Crystal  Space group  Case  Method  Remark  Result
Ba4Zn4Sn19  I-43m  temperature: 300  Boltzmann equation in PET-MAD, on a structure that the potential relaxed and DFT didn't  -  share of the lattice thermal conductivity that is tunnelling between modes at 300 K by the Boltzmann equation in a learned potential 51.00 %; share of the heat-carrying phonons' scattering that is by four-phonon collisions at 300 K by the Boltzmann equation in a learned potential 25.0 %; free path beyond which half of the heat is carried at 300 K by the Boltzmann equation in a learned potential 1.9 nm; lattice thermal conductivity along a at 300 K by the Boltzmann equation in a learned potential 0.28 W/(m K); lattice thermal conductivity along b at 300 K by the Boltzmann equation in a learned potential 0.28 W/(m K); lattice thermal conductivity along c at 300 K by the Boltzmann equation in a learned potential 0.28 W/(m K)
Y9Sn4Se10  Cmmm  -  DFT (r2SCAN)  -  formation energy -1.76 eV per atom
Li2SrPbV2O8  P-4  -  a fit to the RPA's screening (on r2SCAN's bands)  -  inverse range of the screening 1.31 Å⁻¹
ordered Ga0.25Al0.75Sb  P-43m  -  r2SCAN+rVV10  -  volume 29.0 Å³ per atom
AgCd3  Fm-3m  (110) surface plane  DFT (r2SCAN)  -  work function 4.27 eV
Nb5TcNi2B6  Cm  (203) surface plane, spin-restricted  DFT (r2SCAN)  -  surface energy 3.25 J/m²
beta-As2Te3  R-3m  -  r2SCAN+D4  -  magnetic moment 0.00 μB per atom
Li4PdAu3  Im-3m  -  DFT (r2SCAN)  -  density 10.50 g/cm³; energy above competing phases 17 meV/atom; cohesive energy 3.09 eV/atom; states at Fermi level 0.19 per eV per atom
Sc3S4  Cmmm  -  DFT (r2SCAN)  -  least plasma energy over polarisations 3.36 eV; ratio of the second-greatest to the greatest of the three principal plasma energies 0.97; share of sunlight that a flat surface absorbs 66 %; plasmonic quality −ε1/ε2 at 1064 nm 2.45; reflectance at 1064 nm 58 %; contrast of the reflectance between polarisations at 1064 nm 68 points
Y3N2  R-3m  -  r2SCAN+rVV10, for the best-conducting or the mean polarisation  above a zero of ε1 at 0.54 eV that is too damped to count  energy of the lowest plasmon for the best-conducting or the mean polarisation 13.14 eV
LaSbTe  P2_1/m  -  optB86b-vdW  -  formation energy -1.31 eV per atom
NbI4  Cmc2_1  -  r2SCAN+D4  -  magnetic moment 0.00 μB per atom
Zr2N  R-3m  -  rev-vdW-DF2  -  density 6.73 g/cm³; energy above competing phases 70 meV/atom; states at Fermi level 0.75 per eV per atom
Sr3Ca2YAlSn5O18  P2_1/m  gap: HSE06, wavelength: 589, thickness: 500  r2SCAN with independent particles and HSE06's gap, where absorption reaches 1 per μm  by direct transitions alone, 0.26 eV above the indirect gap  photon energy at which absorption reaches 1 per μm 4.50 eV
Ag3Ir5S9  R-3  -  hybrid DFT (HSE06)  -  computed band gap 1.81 eV
FePd2  I4/mmm  -  DFT-PBEsol  -  phonon-limited resistivity at 300 K along the best direction 2.19 μΩ cm; mean spin polarisation of a current that phonons alone scatter 87 %; size of the mean spin polarisation of a current that phonons alone scatter 87 %; largest spin polarisation along any direction of a current that phonons alone scatter 92 %